Computed values

AgAl in Fd-3m / hybrid DFT (HSE06) / density of states within about 0.4 eV of the Fermi level 0.315 states/eV per atom
CaMg6Y in P4/mmm, neutral point defect Y_{Mg} (site 2 of 2), simulation box of 32 atoms / r²SCAN-L / density of states within about 0.4 eV of the Fermi level 0.752 states/eV per atom
CaAl2O4 in P21/m / DFT (r2SCAN) / calculated widest gap near the Fermi level 5.702 eV / calculated gap between filled and empty levels 5.702 eV
Sc3BC3 in P4/mmm, (110) surface, 7.0 Å slab / r²SCAN+rVV10 / density of states within about 0.2 eV of the Fermi level 0.125 states/eV per atom
La3PAs2 in Immm, (001) surface, 19.3 Å slab / DFT (r2SCAN) / density of states within about 0.2 eV of the Fermi level 0.161 states/eV per atom
MnFe5PdNi3 in P4mm / PET-OMat-S (machine-learned potential) / energy of formation -0.01 eV per atom
Ti2Ru in I4/mmm, (100) surface, 7.6 Å slab / BEEF-vdW / density of states within about 0.2 eV of the Fermi level 1.045 states/eV per atom
Ti2NbPd8 in C2/m, (100) surface, 13.2 Å film / r²SCAN+rVV10 / density of states within about 0.2 eV of the Fermi level 0.661 states/eV per atom
ZrTiCoPd in P4mm / DFT (r2SCAN) / volume 15.5 Å³ per atom
Ta5VN10 in Amm2 / DFT (PBEsol) (remark: doubtful: the gap is so narrow that the bands may be inverted) / mean electron mass 0.44 electron masses
Pd8AuIn2 in C2/m, (001) surface, 12.1 Å slab / DFT (PBEsol) / work function 4.50 eV
D022 NbAl3, point defect Ge_{Al} (site 2 of 2), on 1 of 27 sublattice sites / DFT-LDA (remark: doubtful: it includes the strain energy of another functional's geometry) / substitution energy 0.45 eV
Nb3Ru4Ga in R-3m, point defect Pd_{Ru} (next to 3 Ga, 5 Nb and 6 Ru), Pd doping level: 25% / WC / density of states within about 0.4 eV of the Fermi level 0.805 states/eV per atom
YZnPS, 2D slab / hybrid DFT (HSE06) / ionization potential 6.70 eV
CoNiGe4 in Fmmm, neutral point defect V_{Ni}, simulation box of 24 atoms / r²SCAN+rVV10 / density of states within about 0.4 eV of the Fermi level 0.378 states/eV per atom
ScHfAu4 in C2/m, (010) surface, 7.0 Å slab / hybrid DFT (HSE06) / density of states within about 0.2 eV of the Fermi level 0.344 states/eV per atom
BaN3Cl in P21/m / mBEEF / energy of formation -1.09 eV per atom
Zr4WGe3 in I4/mcm / hybrid DFT (HSE06) / density of states within about 0.4 eV of the Fermi level 0.389 states/eV per atom
Ba2SbSnP in P21/m / DFT (PBEsol) / volume 36.5 Å³ per atom
Ti5Pd in Cmmm, (100) surface, 6.6 Å film / SG4 / density of states within about 0.2 eV of the Fermi level 1.799 states/eV per atom
PbTe2 in Pa-3, (001) surface, 11.4 Å slab / HLE16 / ionization potential 5.45 eV
WMo4S4Se6, point defect Sb_{Se} (site 1 of 6) in a sheet, on 1 of 12 sublattice sites / DFT (r2SCAN) (remark: doubtful) / ionization potential 5.80 eV
Cu2Sb3 in R-3c, (10-11) surface, 11.2 Å slab / OFR2 / work function 4.38 eV
WRhAl2 in Cmmm / PET-OMat-S (machine-learned potential) (remark: doubtful: it relaxed to a cell whose proportions differ from the given one's by over 8%) / bulk modulus 187 GPa
Ga3Al2P4Sb in Cm, (010) surface, 5.9 Å slab / DFT (PBEsol) / surface energy 0.86 J/m²
Tl2PbHfS4 in C2/c, neutral point defect V_{Tl}, 32-atom supercell, elemental reference states / r²SCAN+rVV10 / defect formation energy 1.64 eV
Mg4Pt2GaGe, thin (11-20)-oriented layer, ca. 11 Å thick, in the ordered crystal's own setting, outermost Mg sites occupied by Hg / DFT (r2SCAN) / calculated band gap 0.00 eV
Cu2ZnI4 in I-42m / DFT (r2SCAN) / mean electron mass 0.27 electron masses
Y3Sc7, thin (100)-oriented layer, approximately 8 Å thick, {110} in cubic notation / hybrid DFT (HSE06) / calculated band gap 0.00 eV
VNbO4 in Pbcn, (010) surface, 11.5 Å slab / WC / net moment 0.33 μB per atom
Zr2Pd2Au in Cmcm, (001) surface, 9.7 Å slab / DFT (PBEsol) / work function 4.09 eV
Pt2Al in Pnma, (100) surface, 10.8 Å slab / DFT (PBEsol) / work function 4.74 eV